formula	symmetry	system	functional	remark	result	experiment
TiHfPb3O7	I4mm, No. 107	-	r2SCAN	-	electron band mass 0.83 m0	-
ordered HfSi0.5Ge0.5	Pmmm, No. 47	-	r2SCAN	-	DOS near EF (about ±0.2 eV) 0.391 states/eV per atom	-
wurtzstannite SnZnAg2S4	-	-	SevenNet-0 (machine-learned potential)	-	bulk modulus B 50 GPa	-
PdWSi	Pnma, No. 62	-1% biaxial strain parallel to (001)	PBE	-	maximum distance from W to its first-shell neighbors 3.341 Å; relative change in the (001) interplanar spacing 1.095 %	-
Cu3CdS2Se2	P3m1, No. 156	external pressure of 8 GPa	MACE-MPA-0 (machine-learned potential)	-	V/N 19 Å3/atom	-
Al3Ni2Co	C2/m, No. 12	-	PET-OMat-S (machine-learned potential)	-	V/N 12 Å3/atom	-
Al2GaAs3	P3m1, No. 156	+1.6% strain applied along the [1-100] axis	PBEsol	without LO-TO splitting	highest-frequency Γ mode without LO–TO splitting 367 1/cm	-
NiAs-type CrTe	-	-	PBEsol	-	total magnetic moment per atom 1.7 μB per atom	saturation moment per atom = 1.25 μB (0 K)